First-principles data

With rev-vdW-DF2, we obtain for Ta* on Al-terminated Al₃Ta(110) with C preadsorbed at a coverage of 9.3 nm⁻² (supercell area of 1.4 nm²) (remark: the surface itself rearranges; the layer rearranges into a lower form than its reference; the layer has a lower arrangement that the search missed; the search may have missed a lower arrangement of the layer; may include a further rebuilding of the surface) a closest Ta(ads)–Al(surf) contact of 2.60 Å and a nearest-neighbor distance from adsorbate Ta to surface Ta of 2.92 Å.